r2SCAN meta-GGA predicts that the (021) face of orthorhombic ErNiAl4 intermetallic in #63 (without spin polarization) has a surface energy per unit area of 1.6 J/m^2. r2SCAN meta-GGA predicts that the monoclinic rubidium vanadium oxide RbV3O8 (10-1) surface in #11 has a surface energy per unit area of 0.3 J/m^2. r2SCAN meta-GGA predicts that the (021) face of orthorhombic Sc2Ni4Ga3 intermetallic in #64 (without spin polarization) has a surface energy per unit area of 1.7 J/m^2. r2SCAN+rVV10 gives the (112) surface of Pb2Te3 in C2/c a surface energy per unit area of 0.4 J/m^2. r2SCAN meta-GGA predicts that the (11-1) surface of Ba2CaUO6 in P21/c has a surface energy per unit area of 0.9 J/m^2. r2SCAN meta-GGA predicts that the (112) face of tetragonal Pd3Al2 intermetallic in #139 has a surface energy per unit area of 1.6 J/m^2. r2SCAN meta-GGA gives the (110) face of tetragonal LaPd2Al2 intermetallic in #129 a surface energy per unit area of 1.4 J/m^2. r2SCAN meta-GGA predicts that the tetragonal samarium copper antimonide SmCuSb2 (103) surface in #129 has a surface energy per unit area of 0.8 J/m^2. r2SCAN+rVV10 gives the orthorhombic potassium gold oxide KAuO2 (021) surface in #47 a surface energy per unit area of 0.5 J/m^2. r2SCAN+rVV10 gives the monoclinic yttrium tantalum oxide Y10Ta4O25 (103) surface in #6 (remark: may be polar) a surface energy per unit area of 1.9 J/m^2. r2SCAN meta-GGA gives the trigonal scandium hafnium nitride Sc2Hf3N4 (10-14) surface in #164 a surface energy per unit area of 1.8 J/m^2. r2SCAN meta-GGA gives the (0001) surface of hexagonal BaAl2O4 in P63 a surface energy per unit area of 1.2 J/m^2.